Simulation summary

When the reaction SiN(C(CH3)(NCH3))(CH3)* → Me-amd* + Si* on Ni(111) (Me-amd: N,N'-dimethylacetamidinate) is calculated with optB88-vdW//rev-vdW-DF2 (remark: the same calculation in rev-vdW-DF2 missed its lab check), the activation barrier relative to the adsorbed reactant is 0.32 eV.
We ran optB88-vdW//rev-vdW-DF2 on the surface reaction CCH2CH2CCCH2CHC_ads → CH2CCCH2CHC_ads + CH2C_ads over Ir(211) (remark: the same calculation in rev-vdW-DF2 missed its lab check) and found that its activation barrier relative to the adsorbed reactant is 1.68 eV.
We ran optB88-vdW//rev-vdW-DF2 on the reaction CH3C(CH)NCHCHNC(CH3)CH3* → CH3C(CH)NCHCHNC(CH2)CH3* + H* on Al/Ni-terminated NiAl(110) (remark: the same calculation in rev-vdW-DF2 missed its lab check) and found that its activation barrier relative to the adsorbed reactant is 0.90 eV.
When the reaction [CH3][N]1[Si]2[N]([CH3])[C]12[CH3]* → cyclo[C(CH3)N(CH3)SiN(CH3)]* on Ru(10-11) is calculated with RPBE//rev-vdW-DF2 (remark: a bond is so stretched that an adsorbate may be little more than its pieces; the barrier may be far too high, as the path may not begin at the reactant's lowest pose; further bonds break past the saddle), the activation barrier relative to the adsorbed reactant is 0.40 eV.